First-principles data

Compound & System & Functional & Remark & Highest occupied level of the slab's upper half (relative to vacuum) [eV] & Lowest unoccupied level of the slab's upper half (relative to vacuum) [eV] \\
\hline
GaN(10-10) terminated by one OH per top Ga and one H per top N, after OH→Cl substitution of 2.0 per nm² & cell area 0.99 nm² & r²SCAN+rVV10 & - & -7.03 & -4.10 \\
silicon (100)-(2×1) with a single bromine on each dimer atom & cell area 1.18 nm² & HSE06//r²SCAN+rVV10 & - & -6.23 & -4.54 \\
diamond(111), with one H on each top C atom, after replacing 1.1 H per nm² by F & 0.88 nm² cell & HSE06//r²SCAN+rVV10 & r2SCAN+rVV10 missed its lab check on level shifts & -4.58 & -0.59 \\
(000-1) face of 4H-SiC with one H on each top C atom, after adsorbing 6.1 HF units per nm² & cell area 0.98 nm² & r²SCAN+rVV10 & a rebuilt layer, which a real surface needn't reach; on the hexagonally stacked one of this polytype's two terraces; this method missed its lab check on level shifts & -5.58 & -2.64 \\